Computed values

We ran r2SCAN on Si at the symmetric Σ7 [-111] tilt grain boundary on the (321) plane in bcc Mo (solute at the most compressed Mo site of the GB, 1 atom per 0.93 nm²) (remark: this method missed its lab check) and found that its segregation energy from a substitutional site in bulk Mo (negative if bound) is -1.01 eV.
We ran r2SCAN on Ta segregated to the coincidence interface between Mo(001) and TiN(001) (solute coverage 1 atom per 0.79 nm², 8:9 coincidence cell, 45° rotation, TiN strained -0.7% and -0.7%) (remark: not checked against measurements; an idealized interface, with no sites tried inside the TiN) and found that its segregation energy from a substitutional site in bulk Mo (negative if bound) (most stable site) is -0.36 eV.